C1 Ge1 Si2 in I-42d, under biaxial strain of -0.75% in the (100) plane by DFT-PBEsol => c lattice constant 9.547 angstrom, mass density 3.956 g/cm³, average nearest-neighbour interatomic distance 2.040 angstrom, minimum first-shell distance around Ge 2.358 angstrom, longest Ge bond length in the first coordination shell 2.360 angstrom, lattice strain Δd/d0 of the (100) planes 0.562 %
Al2 C4 Ta3 Ti3 in P-3m1, under biaxial strain of +1.6% in the (11-20) plane by DFT-PBE => c lattice constant 19.24 angstrom, mass density 8.124 g/cm³, average nearest-neighbour interatomic distance 2.282 angstrom, minimum first-shell distance around C 2.089 angstrom, longest C bond length in the first coordination shell 2.248 angstrom, lattice strain Δd/d0 of the (11-20) planes -0.741 %